DFT results

rhombohedral S [R-3, rhombohedral] by r²SCAN, with a whole hole => cross-section at the first peak of the S K edge with a whole hole 0.408 Mb, first peak of the S K edge with a whole hole 2471.9 eV, first inflection of the S K edge with a whole hole 2471.4 eV, tallest peak of the S K edge with a whole hole 2471.9 eV